a polar o-phase (Pca21) HfO2 (011) film with 7 layers of metal ions and vacuum on both sides (polar c axis, bare surfaces) was studied in r2SCAN+rVV10 (remark: the same calculation in HSE06 missed its lab check; it may have no barrier to the lower form; only metastable; the k-mesh can miss a band edge), where its ionisation energy from the bulk band edge (polarisation's positive face) equals 5.39 eV and its bulk-referenced ionization potential of the negatively polarized surface equals 7.46 eV.
Within r2SCAN+rVV10, a free-standing (11-20) film of 10 cation layers cut from wurtzite (P63mc) ZnO (with 1 HCl taken up on each face per 29 Å² cell) (remark: not checked against measurements; sensitive to the arrangement of H; the k-mesh can miss a band edge) is found to have a two-surface average ionization energy (IE) of 7.14 eV, a mean of the top- and bottom-surface EAs of 5.64 eV and a calculated band gap Eg (counting any surface states) of 1.50 eV.
a free-standing (-101) film of 8 cation layers cut from monoclinic (P21/c) Hf0.5Zr0.5O2 (Hf and Zr in alternate planes, with 2 × (O replaced by 2 F) on each face per 35 Å² cell) was studied in one-shot HSE06 on r2SCAN+rVV10 orbitals and geometries (remark: not checked against measurements; the k-mesh can miss a band edge), where its two-surface average ionization energy (IE) equals 9.98 eV, its mean of the top- and bottom-surface EAs equals 4.39 eV and its calculated band gap Eg (counting any surface states) equals 5.59 eV.
a substrate-free ZrO2 film 6 cation layers thick, cut parallel to the (100) plane of the antipolar Pbca crystal (indexed in a 10.1 × 5.3 × 5.1 Å basis, double-sided H2O adsorption, 2 per side per 27 Å² cell) was studied in HSE06 on r2SCAN+rVV10 geometries (remark: this method missed its lab check; sensitive to the arrangement of H; the k-mesh can miss a band edge), where its mean bulk-based ionization potential (IP) of the top and bottom surfaces equals 8.12 eV.
an unsupported ultrathin film of rutile-phase TiO2 (P42/mnm) consisting of 6 cation planes parallel to (100) (2 by 2 cell, each surface having taken up 3 HF for every 54 Å²) was studied in one-shot HSE06 on r2SCAN+rVV10 orbitals and geometries (remark: this method missed its lab check; sensitive to the arrangement of H; the k-mesh can miss a band edge), where its mean bulk-based ionization potential (IP) of the top and bottom surfaces equals 8.32 eV.
a free-standing fluorite-type CeO2 (Fm-3m) nanosheet with (111) faces and 5 cation layers (O → 2 F substitution, 1 per 51 Å² on each side) was studied in one-shot HSE06 on r2SCAN+rVV10 orbitals and geometries (remark: this method missed its lab check; the k-mesh can miss a band edge), where its mean bulk-based ionization potential (IP) of the top and bottom surfaces equals 8.38 eV.